Simulation summary

At the r2SCANh level, Sr16Bi7PdSc7HfO48 (space group #2) shows a magnetic moment of 0.0 μB per atom.
At the DFT (PBEsol) level, La6NbO12 (space group #148) shows a volume of 16 Å³ per atom.
At the r2SCAN+rVV10 level, K2MgTe2 (space group #72) shows a volume of 37 Å³ per atom.
At the r2SCAN+rVV10 level, ordered AcTe0.5Se0.5 (space group #227) shows a bulk modulus of 63 GPa.
According to r2SCAN meta-GGA, LiCuZnAl (space group #216) has a density of 5.23 g/cm³, a cohesive energy of 2.85 eV/atom and a states at Fermi level of 0.187 per eV per atom.
At the r2SCAN+rVV10 level, K3CuTe2 (space group R-3c) shows a magnetic moment of 0.0 μB per atom.
According to HSE06 hybrid DFT, BaTiN2 (space group #61) has a calculated band gap of 3.0 eV.
According to r2SCAN meta-GGA, Sc4Zr2Ti3Al19 (space group Pmmm) has a density of 3.53 g/cm³, an energy above competing phases of 57 meV/atom, a cohesive energy of 4.39 eV/atom and a states at Fermi level of 0.43 per eV per atom.
According to r2SCAN meta-GGA, MoGa2 (space group #70) has a magnetic moment of 0.0 μB per atom.
According to r2SCAN meta-GGA, HfNbSi2SbS (space group #129) has a mean surface energy of the equilibrium shape of 0.96 J/m², a share of the equilibrium shape on its main form of face of 53 %, a flatness of the equilibrium shape of 2.56, an elongation of the equilibrium shape of 1, a sphericity of the equilibrium shape of 0.80 and a formation energy of a 5 nm particle of -0.682 eV per atom.
According to r2SCAN+rVV10, MoAs23Te12Se24 (space group #6) has a calculated band gap of 0.6 eV.
According to r2SCAN meta-GGA, Lu21In6HfN28 (space group #148) has a volume of 13 Å³ per atom.
According to r2SCAN meta-GGA, TiMoGa6 (space group #141) has a magnetic moment of 0.0 μB per atom.
At the DFT (PBEsol) level, Sc6Hf2Zr (space group #38) shows a magnetic moment of 0.0 μB per atom.
According to r2SCAN meta-GGA, LiMnNiSn (space group #216) has a largest atomic moment of 3.91 μB, a magnetisation of 0.83 T, a size of the spin polarisation at Fermi level of 28 % and a lead of parallel spins over the best other order of 148 meV per magnetic atom.
At the HSE06 hybrid DFT level, RbBe2ScAl6V2O18 (space group #166) shows a calculated band gap of 4.3 eV.
According to r2SCAN meta-GGA, CrOs2Ir4 (space group #194) has a density of 20.40 g/cm³, an energy above competing phases of 122 meV/atom, a cohesive energy of 6.92 eV/atom and a states at Fermi level of 0.70 per eV per atom.
At the DFT-LDA level, Rh2Pd2Be3 (space group #107) shows a formation energy of -0.6 eV per atom.
According to r2SCAN+rVV10, RaPb2TeSe2 (space group #164) has a formation energy of -1.1 eV per atom.
At the r2SCAN+rVV10 level, Cd3ZnTe4 (space group Pmn21) shows a bulk modulus of 45 GPa.
At the HSE06 hybrid DFT level, Pr3AsO6 (space group #36) (remark: 4f levels left out) shows a calculated least direct gap of 4.28 eV and a calculated band gap with spin-orbit coupling of 4.20 eV.
According to r2SCAN+rVV10, GdAg14Cd6InSn6Te14Se14 (space group #1) (remark: the magnetic order is undecided) has a magnetic moment of 0.1 μB per atom.
According to the study of a defect (r2SCAN+rVV10, against HSE06's band edges), an interstitial H atom (H_{i}) in BiCuI4 (space group #91) has a defect's formation energy in mid-gap, under the growth that favours it of 1.58 eV and a formation energy of interstitial H⁺ at the valence-band top of 0.58 eV.
According to r2SCAN meta-GGA, the (010) surface of In7GeCAs7S32 (space group P1) has a surface energy of 0.3 J/m².